- Al [Fm-3m], cleavage through a sheet of interstitial H in the (111) plane, 3.63 H per nm² or 1 per 4 primitive cells of the plane, neutral cell, cut between atomic planes 2.30 Å apart, with H in the crystal before cleaving: DFT-r2SCAN (remark: estimated from the stress that remains) elongation along the sheet normal 0.11 angstrom